{"compound": "amorphous indium-gallium oxide (1:5 In:Ga)", "system": "Ga atom (bonded to 4 O; to 5 O without the defect; 2.31 Å from the defect) at an O vacancy with two H 4.2 and 7.2 Å away (charge +2; as one H on metal and a hydroxyl; the missing O was bonded to 3 Ga; the metals nearest to the vacant site are Ga at 1.9 Å, Ga at 2.2 Å, Ga at 2.3 Å, Ga at 3.0 Å and Ga at 3.0 Å)", "method": "r2SCAN meta-GGA", "remark": "not checked against measurements; a learned potential made the glass; without the cell's charged background, about 0.2 eV higher per unit of positive charge; with the core hole its sign may differ", "initial-state Ga 1s core-level binding energy shift relative to the Ga average in the defect-free film [eV]": 0.39, "Ga 1s binding energy shift without final-state effects, relative to the same atom in the absence of the defect [eV]": 0.46}
{"compound": "amorphous indium-gallium oxide (1:2 In:Ga)", "system": "Ga atom (bonded to 4 O; 3.42 Å from the defect) at interstitial H (charge -1; as H on metal; nearest metals In at 1.8 Å, In at 1.9 Å, Ga at 2.6 Å, Ga at 3.0 Å and Ga at 3.1 Å)", "method": "r2SCAN meta-GGA", "remark": "not checked against measurements; a learned potential made the glass; usually not the lowest form at this charge; includes a lasting rearrangement of the glass; without the cell's charged background, about 0.2 eV higher per unit of positive charge; with the core hole its sign may differ", "initial-state Ga 1s core-level binding energy shift relative to the Ga average in the defect-free film [eV]": -0.25, "Ga 1s binding energy shift without final-state effects, relative to the same atom in the absence of the defect [eV]": -0.15}
{"compound": "a-Ga2O3", "system": "Ga atom (bonded to 5 O; 3.48 Å from the defect) at an O vacancy with one H 2.5 Å away (charge -1; as H on metal; the missing O was bonded to 3 Ga; the metals nearest to the vacant site are Ga at 1.1 Å, Ga at 1.6 Å, Ga at 2.5 Å, Ga at 3.1 Å and Ga at 3.4 Å)", "method": "r2SCAN meta-GGA", "remark": "not checked against measurements; a learned potential made the glass; metals trap two of the electrons; without the cell's charged background, about 0.2 eV higher per unit of positive charge; with the core hole its sign may differ", "initial-state Ga 1s core-level binding energy shift relative to the Ga average in the defect-free film [eV]": -0.17, "Ga 1s binding energy shift without final-state effects, relative to the same atom in the absence of the defect [eV]": 0.07}
{"compound": "amorphous gallium-zinc oxide (1:1 Ga:Zn)", "system": "Ga atom (neighbours O at 1.82, 1.84, 1.85 and 1.85 Å; nearest metal Ga at 2.94 Å; 2.8 Å from the defect) at interstitial H (charge +1; as a hydroxyl; nearest metals Ga at 2.4 Å, Zn at 2.7 Å, Ga at 2.8 Å, Zn at 2.8 Å and Ga at 3.4 Å)", "method": "r2SCAN meta-GGA", "remark": "not checked against measurements; a learned potential made the glass; without the cell's charged background, about 0.2 eV higher per unit of positive charge; with the core hole its sign may differ", "initial-state Ga 1s core-level binding energy shift relative to the Ga average in the defect-free film [eV]": 0.27, "Ga 1s binding energy shift without final-state effects, relative to the same atom in the absence of the defect [eV]": 0.55}
{"compound": "amorphous gallium-zinc oxide (5:1 Ga:Zn)", "system": "Ga atom (bonded to 4 O; 3.96 Å from the defect) at an O vacancy (charge 0; the missing O was bonded to 2 Ga and 1 Zn; nearest metals Ga at 1.4 Å, Ga at 1.6 Å, Zn at 2.3 Å, Ga at 2.8 Å and Ga at 3.2 Å)", "method": "r2SCAN meta-GGA", "remark": "not checked against measurements; a learned potential made the glass; with the core hole its sign may differ", "initial-state Ga 1s core-level binding energy shift relative to the Ga average in the defect-free film [eV]": 0.42, "Ga 1s binding energy shift without final-state effects, relative to the same atom in the absence of the defect [eV]": 0.04}